First-principles data

With PBEsol, we obtain for Cs2SiS3 (C2/m, #12) (uniaxial [010] strain of -2.25%, laterally clamped) a low-frequency dielectric constant of 8.
Calculations on Al3AsSb2 (P-4m2, #115) with PBEsol (remark: doubtful) yield a low-frequency dielectric constant of 13.
Calculations on Li2S (Pnma) (-1.5% biaxial strain in the (100) plane) with PBEsol yield a low-frequency dielectric constant of 13.
Calculations on Sr4Sb2O (I4mm, #107) (+2.4% (001) biaxial strain, out-of-plane dimension fixed) with r2SCAN yield a low-frequency dielectric constant of 28.
Calculations on B2GaAl2N5 (I-4m2) with r2SCAN yield a low-frequency dielectric constant of 11.
With r2SCAN, we obtain for ordered CoPSe0.25S0.75 (R3, #146) (under biaxial strain of +1.2% in the (10-10) plane) a low-frequency dielectric constant of 21.
Calculations on cubic rubidium magnesium chloride with r2SCAN+D4 yield a low-frequency dielectric constant of 8.
Calculations on rhombohedral aluminum carbide (shear strain of +2.25% between the [1-100] and [0001] directions) with PBEsol yield a low-frequency dielectric constant of 17.